First-principles data

Task: estimate the rev-vdW-DF2 result for CH3C(CH)(CH3)NH2/Ru(0001).
Answer: shortest adsorbate-to-substrate C–Ru bond distance 2.07 Å, shortest adsorbate-to-substrate N–Ru bond distance 2.22 Å, d(C–H) in the adsorbate 1.16 Å, longest carbon-carbon bond length in the adsorbate 1.54 Å and d(C–N) in the adsorbate 1.52 Å